DFT results

Task: estimate the r2SCAN+SOC result for a neutral tin monovacancy in SnPdPtRh (space group Pmmm, orthorhombic) (32-atom simulation cell).
Answer: electronic DOS in a window of about ±0.4 eV centered on the Fermi energy 0.852 states/eV per atom

Q: What does r2SCAN+D3(BJ) give for a 2D sheet of Pt4HfS4Se6 (space group C2/m, monoclinic) (1-layer)?
A: The VBM depth below vacuum is 5.9 eV.

Task: estimate the r2SCAN meta-GGA result for the (0 0 1) surface plane of VLaO4 (space group I4_1/a, tetragonal) (t_film = 8.9 Å).
Answer: surface energy σ 0.7 J/m2

Q: What does r2SCAN meta-GGA give for mercury on the sodium site in NaHF2 (space group Pnnm, orthorhombic) (1-in-8 replacement)?
A: The total magnetization of the cell is 1 μB and the highest spin magnetic moment among all atomic sites is 0.492 μB.